Computed values

[WC] wurtzite zinc selenide, shear strain of +1.8% between the [11-20] and [1-100] directions: energy relative to the unstrained cell = 0.509 meV/atom, shear stress = 0.410 GPa
[HSE06] Cd3HgS2Se2 (No. 160), shear strain of +2.25% between the [0001] and [11-20] directions: calculated band gap = 0.98 eV